Calculated properties

We ran DFT (r2SCAN) on Hf2PdSb3 (P-4m2) and found that its lattice constant a is 3.937 Å and its lattice constant c is 8.561 Å. We ran rev-vdW-DF2 on clean RuAl(110) with adsorbed AsH₃ (non-dissociative adsorption, θ = 1.00 nm⁻²) (remark: the same calculation in r2SCAN+rVV10 missed its lab check; at best metastable, as a reacted form is lower in r2SCAN+rVV10) and found that its adsorption energy (negative if bound) is -1.33 eV. We ran rev-vdW-DF2 on HCOOH(ads) → COOH(ads) + H(ads) on the Ru(10-15) surface (remark: this method missed its lab check; the saddle is mainly another motion than the bond's breaking) and found that its activation barrier from the adsorbed reactant is 0.19 eV and its energy of the transition state relative to the gas-phase reactant is -1.11 eV. We ran ωB97M-V/SMD//B3LYP-D4 on acid hydrolysis of the Si–Cl bond in SiCl(OH)₂-Cl by aqueous H₃O⁺ (explicit solvation by 3 further H2O, 1 mol dm⁻³ etchant, by an associative mechanism) (remark: this method missed its lab check; probably too high, as the hydronium must stay beside the bond) and found that its gas-phase electronic part of the Gibbs energy barrier at 25 °C is 14.9 kJ/mol, its continuum solvation part of the Gibbs energy barrier at 25 °C is -20.0 kJ/mol, its zero-point part of the Gibbs energy barrier at 25 °C is 14.6 kJ/mol, its thermal enthalpy part of the Gibbs energy barrier at 25 °C is -3.8 kJ/mol and its entropic (-TΔS) part of the Gibbs energy barrier at 25 °C is 60.7 kJ/mol. When CHCHC on Co(0001) is calculated with r2SCAN+rVV10//rev-vdW-DF2 (remark: the same calculation in rev-vdW-DF2 missed its lab check), the formation energy (against CH4(g) and H2(g)) is 4.23 eV. When the gas-phase reaction SiMe3I → SiMe3 + I is calculated with a collision-limit estimate on ωB97M-V//PBE0-D3(BJ) (remark: not checked against measurements), the log10 of an upper bound on the high-pressure rate constant in s⁻¹ (200 °C) is -20.5, the log10 of an upper bound on the high-pressure rate constant in s⁻¹ (300 °C) is -14.0 and the log10 of an upper bound on the high-pressure rate constant in s⁻¹ (400 °C) is -9.4. We ran DFT (r2SCAN) on ZrO₂ + 6.25 at.% Sr (cation basis), orthorhombic Pbca, antipolar, with 3.12% of O sites empty to balance the dopant charge (zero stress, one Zr₃₀Sr₂O₆₂ special quasirandom structure (SQS)) (remark: not checked against measurements) and found that its shortest edge of the pseudocubic cell is 5.080 Å, its middle edge of the pseudocubic cell is 5.174 Å and its longest edge of the pseudocubic cell is 5.256 Å. We ran ωB97M-V/C-PCM//B3LYP-D4 on the wet-etch step in which aqueous HF₂⁻ breaks the Ge-Si bond of Ge(OSiH₃)₂(SiH₃)-SiH₃ (cluster model for SiGe with native oxide on top) (explicit solvation by 3 further H2O, 1 mol dm⁻³ etchant, by an associative mechanism) (remark: this method missed its lab check; the change with temperature is unreliable; rough, as its top isn't a saddle; ωB97M-V's barriers for Ge and SiGe are far above those from measured etch rates) and found that its log10 of the Eyring rate per bond in s⁻¹ (80 °C, 1 mol/L of etchant) is -10.6. When an O vacancy near the SiO₂/Si₀.₇₅Ge₀.₂₅(001) interface, Si₀.₇₅Ge₀.₂₅ coherently strained to Si (0.9 Å into the Si0.75Ge0.25 from interface 1, total charge 0, reaction: Si-Si + H2 → Si-H + H-Si) is calculated with DFT (r2SCAN) (remark: one path at one site in one model; the reactants have a lower arrangement; not checked against measurements), the energy of the initial state relative to the neutral site alone and H2 in the gas is 0.18 eV. We ran r2SCAN+rVV10 on a free-standing Hf₀.₅Zr₀.₅O₂ slab (parent phase: tetragonal P42/nmc, orientation: (001), cation layers: 6) (Miller indices referred to a 3.6 × 3.6 × 5.2 Å cell, alternating Hf and Zr planes, under -1.5% biaxial strain, clean surfaces) (remark: not checked against measurements) and found that its mean bond length of O bound to 2 cations (at the surface) is 2.01 Å, its mean Bader charge of O bound to 2 cations (at the surface) is -1.27 e, its mean bond length of O bound to 4 cations (at the surface) is 2.23 Å and its mean Bader charge of O bound to 4 cations (at the surface) is -1.33 e. When a Ti atom (bonded to 5 O at 1.80 to 2.22 Å and 1 N at 2.29 Å; 3.4 Å from the defect's centre; 2.1 Å into the amorphous HfO2 from the electrode's outer plane) at Cl on N's site (in the electrode's outer plane) in a stack of amorphous HfO2 between TiN(001) electrodes with 5.2 more O per nm² is calculated with LAK ΔSCF on r2SCAN geometries (remark: atoms' shifts narrowly missed their lab check; one small model of the interface; the stack has a lower, rebuilt form; includes a wider rearrangement of the stack; atoms move off their sites; a final state screened by an electron from the metal, up to 1 eV under the poorly screened one), the core-level Ti 2p binding-energy shift (relative to the same atom without the defect) is 0.70 eV. We ran ωB97M-V//ωB97X-D3(BJ) on the gas-phase dissociative electron attachment e⁻ + Mo(CO)3(PH3) → Mo(CO)3⁻ + PH3 (remark: not checked against measurements) and found that its thermochemical threshold energy at 0 K is 0.14 eV. We ran ωB97M-V/SMD//B3LYP-D4 on the aqueous cleavage of the Si-Si bond of Si(SiH3)2(OH)-SiH3 (a cluster model of silicon) by HF2⁻ (6 further explicit waters, etchant at 1 mol/L, associative path) (remark: this method missed its lab check) and found that its gas-phase electronic part of the Gibbs energy barrier at 25 °C is 14.5 kJ/mol, its continuum solvation part of the Gibbs energy barrier at 25 °C is 25.8 kJ/mol, its zero-point part of the Gibbs energy barrier at 25 °C is -3.9 kJ/mol, its thermal enthalpy part of the Gibbs energy barrier at 25 °C is 3.6 kJ/mol and its entropic (-TΔS) part of the Gibbs energy barrier at 25 °C is 44.8 kJ/mol. When antipolar orthorhombic (Pbca) Hf0.5Zr0.5O2 with Sc on 6.25% of the cation sites and compensating vacancies on 1.56% of the O sites (clamped to the polar phase's (001) plane at +1% biaxial strain, in its own lowest orientation, one quasi-random Hf15Zr15Sc2O63 cell) is calculated with DFT (PBEsol) (remark: not checked against measurements), the shortest edge of the pseudocubic cell is 4.975 Å, the middle edge of the pseudocubic cell is 5.084 Å and the longest edge of the pseudocubic cell is 5.285 Å. When Ca₂N (dicalcium nitride) (R-3m) (after r2SCAN structural relaxation) is calculated with DFT (PBEsol) (remark: without dispersion, so weakly bound layers or chains may lie too far apart), the product ρλ of resistivity and mean free path (constant mean free path, along a) is 22.5 ×10⁻¹⁶ Ω m², the product ρλ of resistivity and mean free path (constant mean free path, along c) is 278 ×10⁻¹⁶ Ω m² and the product ρλ of resistivity and mean free path (constant mean free path, from the conductivity's mean over directions) is 32.4 ×10⁻¹⁶ Ω m². We ran PBEsol + harmonic transition-state theory on rescaled r2SCAN geometries and vibrations on P migration by the interstitial mechanism in Mo (Im-3m) (under 1 bar of P2, as if the solution stayed dilute and no compound formed) (remark: not checked against measurements; the barrier differs much at the rougher settings that chose the path) and found that its log10 of the permeability in atoms/(m s) (100 °C) is -23.0, its log10 of the permeability in atoms/(m s) (400 °C) is -5.2 and its log10 of the permeability in atoms/(m s) (800 °C) is 3.0. When the reaction Mo(cht)(CO)3 → Mo(cht)(CO)2* + CO (Mo(cht)(CO)3 = tricarbonyl(cycloheptatriene)molybdenum) on amorphous MoO3 with 4.1 OH per nm² (a model of molybdenum's native oxide) (1.46 nm² cell) is calculated with HSE06-D3(BJ)//r2SCAN+rVV10 (remark: not checked against measurements; one patch of a glass that a learned potential made), the reaction energy (from the separated reactants to the separated products) is -0.56 eV. We ran DFT (PBEsol) on Al,Ge-codoped polar orthorhombic (Pca2_1) Hf₀.₅Zr₀.₅O₂ with Al on 6.25% and Ge on 3.12% of the cation sites and compensating vacancies on 1.56% of the O sites (mechanically free, single Zr₁₅Hf₁₄Al₂GeO₆₃ SQS, monodomain, long axis as 1, polarization as 3, sign of P taken from the fluorite reference) (remark: not checked against measurements) and found that its piezoelectric constant e33 is -1.49 C/m², its piezoelectric constant e31 is -1.96 C/m², its piezoelectric constant e32 is -1.73 C/m², its piezoelectric constant e15 is -0.35 C/m² and its piezoelectric constant e24 is 0.96 C/m². We ran B2GP-PLYP-D3(BJ)//ωB97X-D3(BJ) on the gas-phase electron-impact dissociative ionization e + Bi(SiH₃)₃ → Bi(SiH₃)₂⁺ + SiH₃ + 2e (remark: not checked against measurements) and found that its thermochemical threshold energy at 0 K is 9.75 eV. When the point defect Hᵢ in diamond (carbon) (D3d-symmetric defect, q = -1) is calculated with DFT (r2SCAN), the mean distance from H to 2 C neighbours (for the defect's H) is 1.161 Å and the net spin moment is 0 μB. We ran DD-PBE0 on r2SCAN geometries on an extra Ru atom in amorphous SiBCN with 8% H (mean over cells' lowest sites) (remark: not checked against measurements; the glass is a bond-switching model; the guest binds to a flaw of the glass in some cells; charge or spin leaves the guest in some cells) and found that its transition level above valence band (+3/+2) is 0.79 eV, its transition level above valence band (+2/+1) is 1.37 eV and its transition level above valence band (+1/0) is 1.68 eV. We ran rev-vdW-DF2 on Ti(C₆H₆)₂(ads) on TiN(100) with N/Ti termination and found that its zero-point energy change on adsorption is 0 eV, its net Bader charge on the adsorbate is -0.25 e, its work function change on adsorption (one adsorbate per 1.34 nm²) is -0.23 eV and its highest harmonic wavenumber of the adsorbate is 3115 cm-1. When gaseous Sr(allyl)2⁻ (doublet, anion of: bis(allyl)strontium) is calculated with ωB97X-D3(BJ), the Hirshfeld charge on the Sr atom is 0.06 e, the Hirshfeld charge on each allyl ligand is -0.53 e, the Hirshfeld spin population on the Sr atom is 0.90 and the Hirshfeld spin population on each allyl ligand is 0.05. When the point defect Cᵢ in Al₈Mo₃ (C2/m) (beta = 101°) is calculated with DFT (r2SCAN), the relaxation volume (220-site supercell) is 5.5 Å³ and the distance from the defect atom to the nearest Al atom is 1.98 Å. We ran RPBE//rev-vdW-DF2 on the reaction Hf(NH2)Br* → Hf(HBr)(NH)* on Hf/N-terminated HfN(100) (remark: this method puts whole depositions too far uphill; the program warned about an electronic state; a pose with a barely broken bond is lower) and found that its reaction energy (each species adsorbed separately) is 2.69 eV. We ran LDA on r2SCAN+rVV10 geometries on Hf on the Zr sublattice at the 180° domain boundary on (010) in polar orthorhombic ZrO₂ (Pca2_1, No. 29) (tetragonal order parameter of opposite sign on the two sides, polar layers in registry, local Pbca stacking, charge q = 0, defect at (0, 0, 0) referred to the nonpolar parent cell, 54 Å² of wall per defect) (remark: not checked against measurements) and found that its binding energy to the wall (positive if they attract) is 0.005 eV and its size of its energy difference between the two domains is 0.000 eV. We ran hybrid DFT (HSE06) on O interstitial near the amorphous HfO₂/amorphous In₃GaZn₂O₈ interface (5.8 Å into the amorphous In3GaZn2O8 from interface 2, bonded to 1 O at charge +2, bonded to 1 Ga + 2 In + 1 Zn at charge -2) (remark: one site in one model; the glass itself may hold the carrier; the defect moves or rebonds away from this site; not converged with the cell's size; this method missed its lab check) and found that its transition level above valence band of amorphous In3GaZn2O8 (0/-2) is 1.61 eV, its transition level below conduction band of amorphous In3GaZn2O8 (0/-2) is 0.65 eV, its transition level above valence band of amorphous HfO2 (0/-2) is 1.80 eV and its transition level below conduction band of amorphous HfO2 (0/-2) is 3.75 eV. We ran ωB97X-D3(BJ) on gaseous AlMe(CF3) (name: methyl(trifluoromethyl)aluminium) and found that its zero-point energy is 1.325 eV. When the gas-phase ligand exchange BCl3 + Zn(C2H5)2 → BCl2CH2CH3 + Zn(C2H5)Cl is calculated with transition-state theory with Eckart tunneling on r2SCAN-D4//ωB97X-D3(BJ) (remark: not checked against measurements), the log10 of the rate constant in cm³ molecule⁻¹ s⁻¹ (100 °C, high-pressure limit) is -16.6, the log10 of the rate constant in cm³ molecule⁻¹ s⁻¹ (200 °C, high-pressure limit) is -16.3, the log10 of the rate constant in cm³ molecule⁻¹ s⁻¹ (300 °C, high-pressure limit) is -16.0 and the log10 of the rate constant in cm³ molecule⁻¹ s⁻¹ (400 °C, high-pressure limit) is -15.8. When interstitial H in FeSi-type RuSi (P213) (with the pure elements as reservoirs) is calculated with rev-vdW-DF2 with HSE06 band edges (remark: an unsure finite-size correction; not checked against measurements), the formation energy with Fermi level in mid gap is 0.75 eV and the most stable charge with Fermi level in mid gap is 1 e. We ran DFT (PBEsol) on interstitial N in zinc-blende AlAs (F-43m) (in the lowest form on its migration path) (remark: not checked against measurements) and found that its lowest principal value of the elastic dipole (positive if it expands the crystal) (charge -1, Fermi level at the valence band top) is 0.8 eV, its middle principal value of the elastic dipole (positive if it expands the crystal) (charge -1, Fermi level at the valence band top) is 3.1 eV and its highest principal value of the elastic dipole (positive if it expands the crystal) (charge -1, Fermi level at the valence band top) is 7.4 eV. When the gas-phase reaction SeMe(vinyl) → SeMe + vinyl is calculated with a collision-limit estimate on ωB97M(2)//PBE0-D3(BJ) (remark: not checked against measurements), the log10 of an upper bound on the high-pressure rate constant in s⁻¹ (200 °C) is -15.9, the log10 of an upper bound on the high-pressure rate constant in s⁻¹ (300 °C) is -9.8 and the log10 of an upper bound on the high-pressure rate constant in s⁻¹ (400 °C) is -5.6.